Task: estimate the r2SCAN meta-GGA result for TaSbO4 (space group Pnna).
Answer: formation energy per atom -2.42 eV per atom

Q: What does r2SCANh give for Pb15Tm8MgSb8O48 (space group P1)?
A: The formation energy per atom is -2.12 eV per atom.

Q: What does r2SCAN+rVV10 give for CaPb (space group P4/mmm) (spin-unpolarized)?
A: The formation energy per atom is -0.66 eV per atom.
Experimentally, CaPb (P4/mmm) has a formation enthalpy of -119.7 kJ/mol.

Task: estimate the r2SCAN meta-GGA result for Co2Gd2Hg (space group Cmmm).
Answer: formation energy per atom -0.26 eV per atom

Q: What does r2SCAN meta-GGA give for Ga8Ge (space group I4/mmm)?
A: The formation energy per atom is 0.18 eV per atom.

Task: estimate the r2SCAN+rVV10 result for Ba3Bi2RuO9 (space group P-1).
Answer: formation energy per atom -2.10 eV per atom

Q: What does r2SCAN meta-GGA give for Be3Co (space group I4/mmm)?
A: The formation energy per atom is -0.20 eV per atom.

Q: What does r2SCAN+rVV10 give for BiGaSn2 (space group I-42d)?
A: The formation energy per atom is 0.05 eV per atom.

Q: What does r2SCAN meta-GGA give for Ba2MoN3 (space group P-1)?
A: The formation energy per atom is -1.04 eV per atom.

Q: What does r2SCAN meta-GGA give for CeGe2NiPt (space group P2_1/m)?
A: The formation energy per atom is -0.84 eV per atom.

Task: estimate the r2SCAN+rVV10 result for As8CrIn7S32 (space group C2).
Answer: formation energy per atom -0.30 eV per atom

Task: estimate the r2SCAN meta-GGA result for Au3Cs2K5 (space group Cmc2_1).
Answer: formation energy per atom -0.18 eV per atom